Simulation summary

- NaLiTl2F8 [P2/m, no. 10]: HSE06 hybrid DFT computed band gap 4.07 eV
- MgOsF6 [R-3]: HSE06 hybrid DFT computed band gap 2.21 eV
- Li2CoI4 [I-42m, no. 121]: HSE06 hybrid DFT computed band gap 3.39 eV
- SrAl2Br8 [P2/c, no. 13]: HSE06 hybrid DFT computed band gap 5.26 eV
- RaCe2MnS5 [I4/mcm, no. 140]: HSE06 hybrid DFT computed band gap 2.19 eV
- rutile-type calcium dibromide: HSE06 hybrid DFT computed band gap 5.81 eV
- MnRh6Cu [P4/mmm]: r2SCAN meta-GGA computed band gap 0.00 eV
- Cs3Ce2AgS6 [C2/m]: HSE06 hybrid DFT computed band gap 1.82 eV
- La4RuGe [C2/c, no. 15]: r2SCAN meta-GGA computed band gap 0.00 eV
- NaLiThF6 [P42nm, no. 102]: r2SCAN meta-GGA computed band gap 7.49 eV
- K4NpPu3S8 [R-3m, no. 166]: r2SCAN+rVV10 computed band gap 0.60 eV
- Tl2Bi2US6 [C2/m, no. 12]: HSE06 hybrid DFT computed band gap 2.15 eV
- KRe7O17(PO4)2 [Cm, no. 8]: r2SCAN meta-GGA computed band gap 0.00 eV
- TiRuOsGe [F-43m, no. 216]: HSE06 hybrid DFT computed band gap 0.68 eV
- Ba2SrHf2O7 [I4/mmm]: r2SCAN meta-GGA computed band gap 4.16 eV
- Cs2CuBr4 (dicesium tetrabromocuprate) [P4/mmm, no. 123]: HSE06 hybrid DFT computed band gap 2.29 eV